Calculated properties

We ran r2SCAN+rVV10 on Ca4Bi9CdSbO30 [P3] and found that its computed band gap is 1.36 eV.

We ran r2SCANh on BaCeN₃Ti [P2₁/c, monoclinic] (remark: the magnetic order is undecided) and found that its largest atomic moment is 0.93 μB, its magnetisation is 0.11 T and its lead of parallel spins over the best other order is 0.0 meV per magnetic atom.

We ran r2SCAN+rVV10 on Ag₇Cl₄₂LiRb₁₃Tb₇ [R3, rhombohedral] and found that its volume is 28.5 Å³ per atom.

When B₁₆Ga₇Mo₁₆ [Pmm2, orthorhombic] (spin-unpolarized) is calculated with DFT-r2SCAN, the density is 8.33 g/cm³, the cohesive energy is 5.76 eV/atom and the states at Fermi level is 0.242 per eV per atom.